Simulation summary

Compound, Space group, Case, Theory, Result
tetragonal Al4NiCo3, P4/mmm, "neutral point defect V_Al (next to 8 Co), 32-site supercell", PBEsol+U, mean density of states in a window of roughly ±0.4 eV centred on E_F 0.366 states/eV per atom; DOS spin polarization near E_F -20.42 %; highest spin moment of any atom 1.438 μ_B
hexagonal In3Ti5, P63/mcm, -, DFT (r2SCAN), mean density of states in a window of roughly ±0.4 eV centred on E_F 1.077 states/eV per atom
orthorhombic NiCo5Mn6, Immm, -, DFT (r2SCAN), mean density of states in a window of roughly ±0.4 eV centred on E_F 0.687 states/eV per atom; DOS spin polarization near E_F 71.51 %; highest spin moment of any atom 3.230 μ_B
monoclinic Al8Cu4Dy, C2/m, -, SOGGA, mean density of states in a window of roughly ±0.4 eV centred on E_F 0.602 states/eV per atom; DOS spin polarization near E_F -58.46 %; highest spin moment of any atom 4.586 μ_B